Computed values

compound & space group & case & functional & remark & result \\
\hline
(110) Ni$_2$Pt$_3$Co$_2$Fe surface & #99 & 7.6 Å thick film & r2SCAN meta-GGA & - & WF 5.00 eV \\
Al$_3$TaLaSr$_3$O$_{12}$ & #38 & neutral point defect V$_{Sr}$ (site 1 of 2), 40-atom supercell, referenced to the pure elements & DFT (PBEsol) & - & defect formation energy 8.82 eV \\
(110) CuPt$_4$Co$_3$ surface & #123 & 5.7 Å thick film & HISS & doubtful: the cells may be in different spin or electronic states, so their differences needn't come from the stated change & WF 4.89 eV \\
(100) ScSrAs surface & #129 & 10.6 Å thick film & r2SCAN+SOC & doubtful: it includes the strain energy of another functional's geometry & surface energy 0.84 J/m^2 \\
Au3Ag & Pmm2 & neutral Au-on-Ag antisite, 32-atom cell, Ag-rich & DFT (PBEsol) & - & defect formation energy 0.16 eV \\
(11-20) Ga$_2$Cu$_2$ScMg surface & #164 & 6.4 Å thick film & DFT-LDA & doubtful: it includes the strain energy of another functional's geometry & surface energy 1.63 J/m^2 \\
Y3Fe7Si2 & C2/m & neutral Fe-on-Y antisite (16-fold site), 36-atom cell & r2SCAN meta-GGA & - & mean density of states in a window of roughly ±0.4 eV centred on E$_F$ 0.547 states/eV per atom; degree of spin polarisation around E$_F$ -29.27 %; total spin magnetic moment of the cell 45.64 μ_B; maximum site-projected spin moment 3.232 μ_B \\
PbSbO2I & Cmcm & - & revTPSS & doubtful & hole effective mass (harmonic mean over directions) 0.984 m_0 \\